First-principles data

Calculations on an O atom (bonded to 1 In, 2 Ga and 1 Zn; 2.51 Å from the defect) at an O vacancy holding two H (charge 0; as two H on metals; the missing O was bonded to 2 In and 2 Zn; nearest metals Zn at 1.8 Å, Zn at 2.0 Å, In at 2.2 Å, Ga at 3.4 Å and Ga at 3.5 Å) in amorphous phase of InGaZnO4 (270 K/ps quench) with DFT (r2SCAN) (remark: not checked against measurements; a learned potential made the glass; includes a lasting rearrangement of the glass; with the core hole its sign may differ) yield a ΔE_B(O 1s, initial state) with respect to the pristine-film O average of -0.09 eV and an O 1s binding energy shift without final-state effects, relative to the same atom in the absence of the defect of -0.18 eV.